DFT results

Compound & Symmetry & System & Functional & Remark & Surface energy [J/m²] & measured \\
\hline
orthorhombic Y$_3$Ru (010) surface & Pnma, #62 & 9.1 Å film & PW91 & doubtful: it includes the strain energy of another functional's geometry & 1.10 & - \\
TaW2 & Fmmm & (100) surface, 8.0 Å film & PET-OMAD-S (machine-learned potential) & - & 3.85 & - \\
Ge5S2Te3 & Cm & (010) surface, 6.0 Å film & PET-OMAD-S (machine-learned potential) & - & 0.48 & - \\
Al3Co & Pm-3m & (111) surface, 6.5 Å film & MEAM (force field) & - & 1.15 & - \\
trigonal InGaSb$_2$ (11-20) surface & P3m1, #156 & 8.9 Å film & DFT-LDA & doubtful: it includes the strain energy of another functional's geometry & 0.48 & - \\
TaW & Cmme & (010) surface, 11.5 Å film & r2SCAN+rVV10 & doubtful: it includes the strain energy of another functional's geometry & 3.27 & - \\
monoclinic Ag$_3$O$_4$ (010) surface & P2$_1$/c, #14 & 4.6 Å film & GGA-PBE & - & 0.90 & - \\
monoclinic ZrTiO$_4$ (001) surface & P2/c, #13 & 7.7 Å film & PET-OMat-S (machine-learned potential) & - & 0.96 & - \\
Mg2ZnO3 & P21/m & (100) surface, 5.1 Å film & r²SCAN & doubtful: it includes the strain energy of another functional's geometry & 2.63 & - \\
orthorhombic Ni$_3$Fe (100) surface & Pmmn, #59 & 4.0 Å film & GGA-PBEsol & - & 2.33 & - \\
monoclinic YNbO$_4$ (100) surface & P2$_1$, #4 & 15.6 Å film & GGA-PBE & - & 0.84 & - \\
stishovite (SiO$_2$) & - & (001) slab, 4.0 Å film & GGA-PBE & - & 2.83 & SiO2 (phase not stated): mean surface energy 0.3 J/m² \\
monoclinic Mg$_5$S$_3$Se$_2$ (010) surface & Cm, #8 & 6.1 Å film & PET-MAD-S 1.6 (machine-learned potential) & - & 0.65 & - \\
monoclinic Ni$_2$Ag$_3$ (100) surface & C2/m, #12 & 3.8 Å film & PET-OMat-S (machine-learned potential) & - & 1.19 & - \\
rhombohedral Al$_2$NP (11-20) surface & R3m, #160 & 6.9 Å film & PET-OMAD-S (machine-learned potential) & - & 0.63 & - \\
tetragonal Sr$_2$TiSnO$_6$ (100) surface & I4/m, #87 & 8.4 Å film & GGA-PBE & doubtful: it includes the strain energy of another functional's geometry & 0.99 & - \\
rhombohedral Zr$_2$CN (10-10) surface & R-3m, #166 & 5.7 Å film & GGA-PBE & doubtful: it includes the strain energy of another functional's geometry & 3.30 & - \\
trigonal GaAl$_2$P$_3$ (11-20) surface & P3m1, #156 & 7.7 Å film & GGA-PBEsol & - & 0.94 & - \\
hexagonal GeSb$_2$Te$_4$ (10-11) surface & - & 11.2 Å film & GGA-PBE & - & 0.23 & - \\
rutile SnO2 & P42/mnm & (001) surface, 6.4 Å film & GGA-PBEsol & - & 1.83 & - \\
trigonal Sn$_3$STe$_2$ (10-10) surface & P-3m1, #164 & 7.5 Å film & r²SCAN & doubtful: it includes the strain energy of another functional's geometry & 0.21 & - \\
orthorhombic ZrTiSi$_2$ (100) surface & Pmn2$_1$, #31 & 5.6 Å film & AM05 & doubtful: it includes the strain energy of another functional's geometry & 2.11 & - \\
tetragonal MnFeCo (100) surface & I4mm, #107 & 4.2 Å film & r²SCAN & doubtful: it includes the strain energy of another functional's geometry & 2.25 & - \\
LiCoAs & P4/nmm & (100) surface, 7.5 Å film & GGA-PBE & - & 1.08 & - \\
rhombohedral Zr$_3$NbC$_4$ (11-20) surface & R-3m, #166 & 6.6 Å film & DFT-LDA & doubtful: it includes the strain energy of another functional's geometry & 3.57 & - \\
hcp Al (11-20) surface & P6$_3$/mmc, #194 & 8.5 Å film & PET-OMat-S (machine-learned potential) & - & 0.87 & Al (Fm-3m): mean surface energy 1.1 J/m² (300 K, approximate) \\
ZrSiC2 & Pmc21 & (010) surface, 12.5 Å film & GGA-PBE & - & 1.84 & - \\
tetragonal CoNi$_2$Si$_6$ (100) surface & I4/mmm, #139 & 5.7 Å film & PET-OMAD-S (machine-learned potential) & - & 1.69 & - \\
orthorhombic WMoN$_2$ (100) surface & Imm2, #44 & 4.3 Å film & optB88-vdW & doubtful: it includes the strain energy of another functional's geometry & 2.32 & - \\
CoNiSi2 & Pmn21 & (100) surface, 9.5 Å film & MACE-MPA-0 (machine-learned potential) & - & 2.05 & - \\
monoclinic WMoSi$_4$ (100) surface & C2/m, #12 & 7.8 Å film & GGA-PBE & doubtful: it includes the strain energy of another functional's geometry & 2.38 & - \\
ZrVSi & P4/nmm & (100) surface, 11.1 Å film & GGA-PBEsol & doubtful: it includes the strain energy of another functional's geometry & 2.69 & - \\